Computed values

TaNbAs2P2 in Cm | LAK (remark: doubtful: it includes the strain energy of another functional's geometry) | energy relative to the composition-weighted average of NbAsP and TaAsP in their Cm forms -1.692 meV atom⁻¹